Computed values

r2SCAN on r2SCAN+rVV10 geometries run on non-crystalline ZrO₂, reaction Zr-O + HBr → Zr-Br + H-O of one molecule with one Zr-O bond, arithmetic mean across 3 typical bonds (remark: the same calculation in r2SCAN+rVV10 missed its lab check on reaction energies; a learned potential made the glass; the search is unsure in glasses with a metal; many such bonds gave no path; at some sites the attacked bond doesn't fully break; at some sites it includes a lasting rearrangement of the glass) finished: ΔE_rxn (vs. free molecule + empty glass, negative = favourable) = 2.30 eV
ωB97M-V//r2SCAN+rVV10 run on F-terminated α-Al₂O₃(0001) (10.2 F/nm²), reaction Al(acnac)2* + F* → Al vacancy + AlF(acnac)2(g) (acnac = 4-iminopent-2-en-2-olate) at a top Al atom (originally bonded to 3 F and 3 O), rebuilt surface, 1.37 nm² simulation cell (remark: not checked against measurements; the surface has many rebuilt forms, and lower ones may exist) finished: energy required for desorption of the etch product = 6.34 eV
r2SCAN+rVV10 run on α-cristobalite SiO₂(101) surface with 4.9 single silanol groups per nm², gain peak (mostly the O-H stretch of OH bonded to Si) in the infrared difference spectrum (after less before, reacting groups only, field normal to the surface, 20 cm-1 line width) of the step Mg-O-H* + HfCl4 → Mg-O-HfCl3* + HCl (earlier: MgCp2 binds at O-H and loses Cp as CpH, then H2O replaces the grafted group's Cp with OH, releasing CpH), A_cell = 1.6 nm² (remark: such values missed their lab check in r2SCAN+rVV10; other bonds also changed, which the equation doesn't show; the product may have lower forms) finished: harmonic vibrational wavenumber ν̃ = 3840 1/cm
DFT-PBEsol run on β-Si₃N₄(0001) with OH and NH coverages of 6.0 and 6.0 nm⁻², band of the antisymmetric Hf-Cl stretch of Cl bonded to Hf (2 modes per cell) at the reacting site after the step O-H* + HfCl4 → O-HfCl3* + HCl, A_cell = 1.5 nm² (remark: not checked against measurements; the product may have lower forms; less sure, as it couples to atoms that were held) finished: out-of-plane IR intensity per cell = 15 km/mol
r2SCAN+rVV10 run on polar orthorhombic (Pca21) Hf0.5Zr0.5O2 with Ti on 12.5% of the cation sites, (111) film at -2% biaxial strain, one quasi-random Hf14Zr14Ti4O64 cell, uniform polarization reversal with oxygen crossing the cation planes, through Pbcm (remark: this method missed its lab check; real films switch at far lower fields) finished: forward intrinsic coercive field (maximum-slope estimate from the switching path) = 12.6 MV/cm, homogeneous-switching coercive field from the path's steepest slope, backward = 12.3 MV/cm
r2SCAN + T-matrix and Boltzmann transport run on zinc-blende GaSb in F-43m, Cl on Sb's site, charge +2, no free-carrier scattering, 1e20 defects/cm³, 300 K, relaxation-time approximation (remark: this method missed its lab check on dopants that give free carriers; the defect's scattering is probably a little low; rough, as an atom is too loosely held to be harmonic) finished: phonon frequency at 50% cumulative lattice thermal conductivity = 1.6 THz, phonon mean free path Λ corresponding to a normalized cumulative thermal conductivity of 50% = 30 nm
LC-ωPBE-D3(BJ)/SMD//B3LYP-D4 with no outer waters run on aqueous-phase ligand exchange [Cd(C₂H₄NO₂)(H₂O)₄]⁺ + C₂H₄NO₂⁻ → [Cd(C₂H₄NO₂)₂(H₂O)₂] + 2 H₂O, ligand, in any protonation state: glycinate (remark: the same calculation in ωB97M-V/SMD missed its lab check; the method's mean absolute error on like measurements is 10.4 log units) finished: decadic logarithm of the complexation constant at 25 °C = 11.1
HSE06-D3(BJ)//r2SCAN+rVV10 run on Cu₂O (bulk) in Pn-3m, etch reaction 1/2 Cu2O(s) + HCl(g) + 2 pyridine(g) → CuCl(py)2(g) + 0.5 H2O(g) (py = pyridine) (remark: only r2SCAN+rVV10 has a lab check's verdict) finished: overall energy of reaction per atom etched = -0.69 eV